First-principles data

DFT-LDA run on GaN, layered hexagonal, buckling suppressed by constraint, Sc dopant on 33.3% of cation sites, lattice-matched in plane to wurtzite (0001), biaxially strained by -2%, one SQS supercell (Ga32Sc16N48) (remark: not checked against measurements) finished: lattice parameter a = 3.204 Å, lattice constant c = 4.962 Å
r2SCAN-D4//ωB97X-D3(BJ) run on gas-phase ion-pair formation e⁻ + GeHEt → GeH⁻ + C2H5⁺ + e⁻ (remark: not checked against measurements) finished: thermochemical threshold Eth(0 K) = 9.26 eV
HISS run on an interstitial O2 molecule in amorphous InGaZnO4 (cooled at 270 K/ps), at a site beside a void where it rests at charge 0 as a triplet O2 molecule, with O bonded to no metal, and O bonded to no metal (remark: a learned potential made the glass; not checked against measurements, and a related check on crystals missed; one site in one model) finished: (2−/0) thermodynamic transition level below the conduction band edge = 0.67 eV, (1−/0) thermodynamic transition level below the conduction band edge = 0.74 eV, (2−/1−) thermodynamic transition level below the conduction band edge = 0.59 eV
rev-vdW-DF2 run on solid Fe(C5H4Me)2, crystal of discrete molecules packed in P21/c, 4 f.u. in the primitive cell finished: average Fe-C bond distance = 2.036 Å, shortest intermolecular C···H distance = 2.68 Å, minimum intermolecular H–H distance = 2.19 Å, minimum intermolecular C–C distance = 3.54 Å
r2SCAN + a Boltzmann size-effect model run on orthorhombic Ca2MgPd2 (Immm), (100)-oriented single crystal, current in the (100) plane at 90° to [010], completely diffuse boundary scattering at the surfaces (remark: not checked against measurements; its bulk resistivity comes from a calculation that missed its lab check) finished: electrical resistivity at T = 295 K for a square cross-section interconnect line with 5 nm width = 31.1 μΩ-cm, electrical resistivity at T = 295 K for a square cross-section interconnect line with 10 nm width = 20.3 μΩ-cm, electrical resistivity at T = 295 K for a square cross-section interconnect line with 20 nm width = 14.5 μΩ-cm
rev-vdW-DF2 on r2SCAN+rVV10 geometries run on SiO2 glass with six Si atoms per OH group (represented by Si36O75H6), one Ne atom, lowest-energy interstitial site of one cell, centre 3.01 Å from the nearest pristine host atom, shortest contact with the host Ne···H 3.01 Å (remark: not checked against measurements; the glass is a bond-switching model) finished: incorporation energy relative to the isolated gas species (negative if bound) = -0.11 eV
RPBE ΔSCF on r2SCAN+rVV10 geometries run on gaseous ethoxytrimethylsilane (SiMe3(OEt)), O atom (bonded to C and Si), isolated-molecule calculation finished: binding energy Eb of the oxygen 1s level with respect to the vacuum level on a scale anchored to one measured peak = 537.24 eV, O 1s BE shift from O with 2 bonded H neighbors in H2O vapor = -2.66 eV
DFT (r2SCAN) run on zinc-blende GaP (F-43m), cobalt substituting for gallium (Co_Ga) finished: unpaired electron number in the q = +2 state = 0.0, unpaired electron number in the q = 0 state = 2, unpaired electron number in the q = -1 state = 3, unpaired electron number in the q = -2 state = 2, local magnetic moment on the Co atom in charge state 0, within its PAW sphere = 1.87 μ_B, local magnetic moment on the Co atom in charge state -1, within its PAW sphere = 2.12 μ_B
ωB97M-V//ωB97X-D3(BJ) run on gaseous AsH(NH2), name: amidohydridoarsenic finished: As-centred 4p character of the orbital holding the additional electron in the structurally relaxed anion = 97 %, √⟨r²⟩ of the excess-electron orbital at the anion's equilibrium structure = 1.8 Å
rev-vdW-DF2//r2SCAN+rVV10 run on amorphous SiO2 with 4.1 OH per 100 Å² of surface, reaction O-H* + RuCp2 → O-Ru(C5H5)* + CpH (RuCp2 = bis(cyclopentadienyl)ruthenium) at a full inhibitor layer of butylphosphonic acid (bound by BuPO3H2 + OH* → PC4H10O3* + H2O; 3.4 per nm²), less one molecule per cell,, cell footprint 1.45 nm² (remark: not checked against measurements; one patch of a glass that a learned potential made; the slab has a lower form) finished: reaction energy from the separated reactants to the adsorbed products = 0.88 eV
hybrid DFT (HSE06) run on wurtzite GaN with Nd on 25% of the cation sites, stress-free, one quasi-random Ga36Nd12N48 cell (remark: this method missed its lab check; 4f levels left out) finished: calculated band gap (counting any defect levels) = 2.64 eV
hybrid DFT (HSE06) run on c-In2O3, carbon–vacancy defect pair (C_O–Vac_O), charge +1, spin 1/2, about C1 symmetry, nucleus: In with 4 O at 2.06 to 2.30 Å and 1 C at 2.12 Å, 2.12 Å from the atom with the most spin (remark: this charge is never the stable one; the isotropic part lacks core polarization) finished: ¹¹⁵In isotropic hyperfine constant = -285 MHz, anisotropic ¹¹⁵In hyperfine interaction constant b (A∥ = a + 2b) = 4.39 MHz
DFT (r2SCAN) run on amorphous In-Ga-Zn oxide (In:Ga:Zn = 2:1:2), O atom (bonded to 1 In, 1 Ga and 1 Zn; to 2 In, 1 Ga and 1 Zn without the defect; 1.97 Å from the defect) at an O vacancy (charge +2; the missing O was bonded to 1 Ga and 3 Zn; nearest metals Ga at 1.8 Å, Zn at 2.0 Å, Zn at 2.2 Å, Zn at 2.7 Å and In at 3.6 Å) (remark: not checked against measurements; a learned potential made the glass; without the cell's charged background, about 0.2 eV higher per unit of positive charge; with the core hole its sign may differ) finished: initial-state ΔBE(O 1s) vs. the O mean in the defect-free film = 0.01 eV, initial-state O 1s core-level binding energy shift relative to the same atom in the defect-free structure = 0.40 eV
detailed balance with unit sticking on optB88-vdW//rev-vdW-DF2 run on CH3/IrSi(011), Si-terminated, axes b < a < c (remark: the same calculation in rev-vdW-DF2 missed its lab check on binding energies) finished: log₁₀ of the desorption rate coefficient in s⁻¹ at 200 °C = -10.8, log₁₀ of the desorption rate coefficient in s⁻¹ at 300 °C = -6.2, log₁₀ of the desorption rate coefficient in s⁻¹ at 400 °C = -2.9
RPBE//r2SCAN+rVV10 run on otherwise hydrogen-terminated Si(001) 2x1 surface, reaction Cl* + H* → HCl(g) (recombinative desorption) with one atom from each of two neighbouring top atoms that aren't dimerised (GeH-Cl and GeH-H), cell cross-section 2.36 nm² parallel to the surface (remark: not checked against measurements; the surface rearranged as it relaxed) finished: net reaction energy to the desorbed, separated products = -0.01 eV, ΔE_rxn (adsorbed products, before desorption) = 0.06 eV, desorption energy of the gaseous product = -0.08 eV
r2SCAN + T-matrix and Boltzmann transport run on 4H-SiC (P6_3mc), bromine substituting for carbon (Br_C), 4H phase, 1×10²⁰ cm⁻³ defects on C h sites, charge state +3, without free-carrier scattering (remark: this method missed its lab check on dopants that give free carriers; the defect's scattering is probably a little low) finished: average phonon-defect relaxation rate 1/τ at 2 THz, force-constant change only = 0.12 ns⁻¹, average phonon-defect relaxation rate 1/τ at 3 THz, force-constant change only = 0.64 ns⁻¹, average phonon-defect relaxation rate 1/τ at 4 THz, force-constant change only = 2.2 ns⁻¹, average phonon-defect relaxation rate 1/τ at 6 THz, force-constant change only = 22 ns⁻¹, average phonon-defect relaxation rate 1/τ at 8 THz, force-constant change only = 160 ns⁻¹, average phonon-defect relaxation rate 1/τ at 12 THz, force-constant change only = 93 ns⁻¹
r2SCAN with HSE06 band edges run on sapphire (Al2O3), bismuth-for-aluminum substitution (remark: such peaks were too low in GaN) finished: Eem (radiative e⁻ capture, initial charge +1) = 4.09 eV
HSE06 ΔSCF on r2SCAN+rVV10 geometries run on hydroxyl-covered monoclinic ZrO2(-111) with a bridging OH density of 4.5 × 10¹⁴ cm⁻², N atom (in C11H24HfN3; bonded to H, 2 C and Hf; donating an H bond to O) of reacted HfCp(NMe2)3 (turned into C11H24HfN3 (with H from the slab, on O)), adsorption density 0.75 nm⁻² (remark: not checked against measurements; other products may be lower) finished: nitrogen 1s binding energy relative to that of N bonded to 2 C and one Hf in cyclopentadienyl tris(dimethylamino)hafnium vapour = 1.05 eV
ωB97M-V/SMD//B3LYP-D4 run on first intermediate in the aqueous cleavage of the Si-Si bond of SiH(SiH3)(OH)-SiH3 (a cluster model of silicon) by F⁻, 3 further explicit waters, etchant at 1 mol/L, associative path; at this point: adduct finished: Wiberg index of the scissile Si–Si bond to the leaving group = 0.94, IAO-derived charge of the silicon center = 0.74 e, IAO-derived partial atomic charge on the Si being displaced = 0.32 e, Wiberg bond index (WBI) for the new Si-F bond = 0.31
LAK on r2SCAN geometries run on amorphous In-Ga-Zn oxide (In:Ga:Zn = 3:1:1), In atom (bonded to 6 O; 3.11 Å from the defect) at interstitial H (charge -1; as a hydroxyl; nearest metals In at 2.5 Å, Zn at 2.7 Å, In at 2.7 Å, In at 2.8 Å and Zn at 3.1 Å) (remark: such values missed their lab check, which had only other elements; a learned potential made the glass; it may ionize in a larger cell; metals trap two of the electrons, and in HSE06 such forms are almost never as stable as charge +1) finished: ¹¹⁵In C_Q = -107 MHz
LAK + Landauer transport run on the asymmetric 22.6° grain boundary (13 -11 3)/(7 13 -9) (Σ13) in fluorite CoSi2 (remark: the same calculation in r2SCAN missed its lab check on pure metals' clean boundaries) finished: specific resistance = 2.10 fΩ m², mean electron reflectivity seen from the (13 -11 3) grain = 62.4 %, mean electron reflectivity seen from the (7 13 -9) grain = 63.1 %, Landauer G/A = 0.2992 ×10¹⁵ S/m²
DD-PBE0 on HSE06 geometries run on HfSiO4 (I41/amd), vacancy of O, charge -3, spin 1/2, about Cs symmetry, nucleus: Si with 3 O at 1.77 to 1.78 Å and 1 Hf at 2.53 Å, 2.53 Å from the atom with the most spin (remark: the state is in doubt; the isotropic part lacks core polarization) finished: isotropic part of the ²⁹Si hyperfine tensor = 41.5 MHz, ²⁹Si dipolar hyperfine coupling T (A∥ = a_iso + 2T) = -16.9 MHz
scalar-relativistic CCSD(T) run on single gas-phase pair of neutral Zn and I atoms, lowest state found, E(AB) − E(A) − E(B) (remark: not checked against measurements) finished: interatomic potential energy U(r) at r = 0.7 Å = 755.4 eV, interatomic potential energy U(r) at r = 0.8 Å = 459.2 eV, interatomic potential energy U(r) at r = 0.9 Å = 278.8 eV, interatomic potential energy U(r) at r = 1 Å = 171.0 eV, interatomic potential energy U(r) at r = 1.1 Å = 107.1 eV, interatomic potential energy U(r) at r = 1.2 Å = 68.55 eV
HSE06 on r2SCAN geometries run on amorphous In-Ga-Zn-O (In:Ga:Zn = 10:1:1), O atom (bonded to 4 In; 3.49 Å from the defect) at interstitial H (charge -1; as a hydroxyl; nearest metals In at 2.6 Å, Ga at 2.7 Å, In at 2.7 Å, In at 3.1 Å and Zn at 3.2 Å) (remark: such values missed their lab check; a learned potential made the glass; metals trap two of the electrons, and in HSE06 such forms are almost never as stable as charge +1; includes a lasting rearrangement of the glass; the sign means little, as η is near 1) finished: NQCC C_Q for ¹⁷O = 1.81 MHz
transition-state theory on PBEsol with r2SCAN+rVV10's prefactor run on one Nb adatom on pseudomorphic 2 ML Nb/Ta(110) (remark: not checked against measurements; functionals disagree on its spin; the added element's arrangement is assumed) finished: k_hop per path along the easiest direction (T = 25 °C) = 6.9e+07 s⁻¹, k_hop per path along the easiest direction (T = 100 °C) = 5.3e+08 s⁻¹, k_hop per path along the easiest direction (T = 250 °C) = 5.3e+09 s⁻¹, k_hop per path along the easiest direction (T = 400 °C) = 1.9e+10 s⁻¹
PBE0-D3(BJ)//ωB97X-D3(BJ) run on gas-phase dissociation tBu → CMe2 + CH3, parent molecule: tert-butyl radical (remark: not checked against measurements; a ground state's spin is unsure) finished: bond dissociation energy D_0 = 4.22 eV
r2SCAN+rVV10 on rescaled rev-vdW-DF2 geometries run on Si substituting for one Rh atom at a depth of 2.2 Å in Rh(111) (remark: the same calculation in rev-vdW-DF2 missed its lab check on pure metals; the slab may have a lower magnetic state) finished: E_sub (Si replacing Rh, solid Si and Rh as references) = -1.68 eV, energy of the impurity at this site relative to the same kind of site 4.3 Å deep (negative means more stable here) = -0.44 eV
TASK run on interstitial H near the interface of GeO2 on Ge(001), 1.7 Å into the amorphous GeO2 from interface 1, bonded to 1 O at charge +1, bonded to 1 H at charge -1 (remark: one site in one model; one charge is only metastable; its rebonding leaves an atom further out short of a bond; the defect moves or rebonds away from this site; its depth differs with its charge; the same calculation in HSE06 missed its lab check) finished: Fermi energy relative to the Ge VBM at which charge states +1 and -1 are equally stable = -0.08 eV
transition-state theory on HSE06-D3(BJ)//r2SCAN+rVV10 run on amorphous MoO3 slab with a surface OH density of 4.1 per nm², modeling the native oxide on molybdenum, reaction O-H* + Ru(tmm)(CO)3 → O-Ru(CO)3(tmm·H)* (Ru(tmm)(CO)3 = tricarbonyl(trimethylenemethane)ruthenium) at a full inhibitor layer of (dimethylamino)trimethylsilane (bound by SiMe3(NMe2) + H* → SiC3H9* + C2H7N; 2.7 per nm²), surface cell area 1.46 nm², p = 10 Pa (remark: not checked against measurements; a higher saddle may lie on the way; a surface atom is drawn up, over an unknown barrier; an unconfirmed saddle; one patch of a glass that a learned potential made; the product can fall back, so it assumes a further step that takes 1 s; with estimated vibrations) finished: log10 of net reaction events per site per second at 150 °C, disregarding competing reactions = -16.2, log10 of net reaction events per site per second at 250 °C, disregarding competing reactions = -15.6, log10 of net reaction events per site per second at 350 °C, disregarding competing reactions = -15.2
ωB97X-D3(BJ) run on gaseous InCl(NMe2)2⁻, doublet, anion of: chlorobis(dimethylamido)indium finished: distance between the indium and chlorine atoms = 2.487 Å, minimum In–N distance between central atom and ligand = 2.107 Å, center-to-ligand d_max(In–N) = 2.116 Å, minimum bond angle θ(Cl–In–N) = 102 deg, largest chlorine–indium–nitrogen bond angle = 108 deg, angle N-In-N = 102 deg
rev-vdW-DF2 run on Ru(0001) (clean surface), ordered monolayer of the carboxylic acid C12H24O2 (R-COOH → RCOO* + ½ H2, R = undecyl), 1-molecule cell, 3.97 molecules/nm² finished: N_gauche in the tails = 0 per cell, average number of bonds formed with the substrate = 2 per molecule, average O(molecule)–Ru(surface) bond distance = 2.10 Å
r2SCAN + dilute-defect thermodynamics run on orthorhombic TiSi (Pnma), 0.2 at% Si above stoichiometry (remark: this method missed its lab check on diffusion in compounds; a lower path may exist; uses lower magnetic states in which it wasn't relaxed) finished: total effective activation energy Qc for diffusion parallel to the c axis by the Ti antisite/vacancy defect pair at 300 °C, sum of formation and migration terms = 13.51 eV